First-principles data

Formula  Symmetry  System  Functional  Remark  Result
GaPdLi2  F-43m, no. 216  -  rSCAN  -  density of states within about 0.2 eV of the Fermi energy 0.345 states/eV per atom; mean carrier speed at the Fermi energy 9.038 10⁵ m/s
Nb2AuB2  Cmmm  -  GGA-PBEsol  -  density of states within about 0.2 eV of the Fermi energy 0.377 states/eV per atom; G_VRH 128.0 GPa; aggregate Young's modulus Y (VRH) 324.5 GPa; Drude ħω_p (rms average over x, y and z) 4.329 eV; direction-averaged ρλ 14.32 10⁻¹⁶ Ω m²; νH 0.268
ZnPdPtHf  I-4m2, no. 119  -  r²SCAN+rVV10  -  density of states within about 0.2 eV of the Fermi energy 0.270 states/eV per atom; mean carrier speed at the Fermi energy 2.996 10⁵ m/s
TiPd5P  P4/mmm  -  vdW-DF-C09  -  density of states within about 0.2 eV of the Fermi energy 0.565 states/eV per atom
TiAl3-type Pd3Ta  -  uniaxial strain ∥ [100]: +3.6%, transverse dimensions constant  v2-sregTM  -  density of states within about 0.2 eV of the Fermi energy 0.385 states/eV per atom; mean carrier speed at the Fermi energy 5.072 10⁵ m/s
RuNbSi  P4/nmm, no. 129  -  LDA  -  density of states within about 0.2 eV of the Fermi energy 0.703 states/eV per atom
ZnNiLa  P4/nmm, no. 129  -  vdW-DF3-opt2  -  density of states within about 0.2 eV of the Fermi energy 0.720 states/eV per atom
La2Zn  Cmcm, no. 63  at the lattice parameters of MgLa2  GGA-PBEsol  -  density of states within about 0.2 eV of the Fermi energy 1.169 states/eV per atom
SnRh7  Fm-3m, no. 225  -  r²SCAN-L  doubtful  density of states within about 0.2 eV of the Fermi energy 1.047 states/eV per atom
Ga2Pd2ScBa  P-3m1, no. 164  -  SCAN+rVV10  -  density of states within about 0.2 eV of the Fermi energy 0.671 states/eV per atom
SnTaZrS6  P3m1, no. 156  external pressure of 1 GPa  TM  -  density of states within about 0.2 eV of the Fermi energy 0.285 states/eV per atom
IrY  P6_3/mmc, no. 194  -  GGA-PBEsol  -  density of states within about 0.2 eV of the Fermi energy 0.992 states/eV per atom; mean carrier speed at the Fermi energy 3.656 10⁵ m/s; G_VRH 39.54 GPa; aggregate Young's modulus Y (VRH) 106.7 GPa; elastic stiffness c11 150.5 GPa; elastic stiffness c12 73.41 GPa
Cu3BaO4  Cmmm, no. 65  +4.5% [001] uniaxial strain  GGA-PBEsol  -  density of states within about 0.2 eV of the Fermi energy 0.330 states/eV per atom; spin polarisation near the Fermi level 1.69 %; maximum local spin moment 0.181 μ_B
GaInCa2N2  P4mm, no. 99  -  AM05  -  density of states within about 0.2 eV of the Fermi energy 0.140 states/eV per atom
V3CN2  Amm2, no. 38  -  TM  -  density of states within about 0.2 eV of the Fermi energy 0.279 states/eV per atom
Ti3SSe3Te2  P3m1  -  r²SCAN  -  density of states within about 0.2 eV of the Fermi energy 0.329 states/eV per atom
MoWTiTa  F-43m, no. 216  -  GGA-PBEsol  -  density of states within about 0.2 eV of the Fermi energy 1.164 states/eV per atom; mean carrier speed at the Fermi energy 5.238 10⁵ m/s; G_VRH 59.93 GPa; aggregate Young's modulus Y (VRH) 165.1 GPa; elastic stiffness c11 315.9 GPa; elastic stiffness c12 178.5 GPa
ordered Zr1.5Ti1.5Te2  Amm2, no. 38  +2% [100] uniaxial strain  LDA  doubtful  density of states within about 0.2 eV of the Fermi energy 0.686 states/eV per atom
Sc4InAl  P-6m2  -  r²SCAN  -  density of states within about 0.2 eV of the Fermi energy 1.266 states/eV per atom; Drude ħω_p (rms average over x, y and z) 3.036 eV; in-plane Drude plasma frequency 2.649 eV; c-axis Drude plasma frequency 3.690 eV; direction-averaged ρλ 13.87 10⁻¹⁶ Ω m²; bulk resistivity × MFP, basal plane 18.95 10⁻¹⁶ Ω m²
MnCrB2  Amm2  on the lattice of WCrB2  r²SCAN  -  density of states within about 0.2 eV of the Fermi energy 0.426 states/eV per atom; mean carrier speed at the Fermi energy 2.286 10⁵ m/s; spin polarisation near the Fermi level 44.01 %; maximum local spin moment 3.035 μ_B
Cu3V  Pm-3m, no. 221  at the lattice parameters of VIr3  HISS  -  density of states within about 0.2 eV of the Fermi energy 0.367 states/eV per atom; spin polarisation near the Fermi level 3.11 %; maximum local spin moment 2.699 μ_B
GaCu2Zr  P4/mmm, no. 123  -  LDA  -  density of states within about 0.2 eV of the Fermi energy 0.846 states/eV per atom; mean carrier speed at the Fermi energy 3.721 10⁵ m/s
NiCoB2  Pmn2_1, no. 31  -  vdW-DF2  -  density of states within about 0.2 eV of the Fermi energy 0.495 states/eV per atom
NiRuAl2  I-4m2  -  r²SCAN  -  density of states within about 0.2 eV of the Fermi energy 0.941 states/eV per atom; mean carrier speed at the Fermi energy 2.348 10⁵ m/s
CoPtO2 delafossite  -  external pressure of 5 GPa  HSE  -  density of states within about 0.2 eV of the Fermi energy 0.062 states/eV per atom
HfTiZr6  Cmmm  -  r²SCAN  -  density of states within about 0.2 eV of the Fermi energy 1.527 states/eV per atom
MoPd  Pmma  -  OFR2  -  density of states within about 0.2 eV of the Fermi energy 0.794 states/eV per atom; mean carrier speed at the Fermi energy 3.701 10⁵ m/s
V5Sc  Cmmm, no. 65  at the lattice parameters of ScMo5  HSE03+SOC  -  density of states within about 0.2 eV of the Fermi energy 0.983 states/eV per atom
Sn5C4Ge  Cm  -  r²SCAN  -  density of states within about 0.2 eV of the Fermi energy 0.041 states/eV per atom
SnRhBaGe2  I4mm, no. 107  at the lattice parameters of BaNiSnGe2  WC  -  density of states within about 0.2 eV of the Fermi energy 0.351 states/eV per atom
NiPt2Mg  Cmmm, no. 65  shear strain of +4.5% between the [010] and [100] directions  LDA  -  density of states within about 0.2 eV of the Fermi energy 1.015 states/eV per atom; mean carrier speed at the Fermi energy 3.447 10⁵ m/s; maximum local spin moment 0.000 μ_B
IrMo2Si3  P4/mmm, no. 123  -  HSE03  -  density of states within about 0.2 eV of the Fermi energy 0.530 states/eV per atom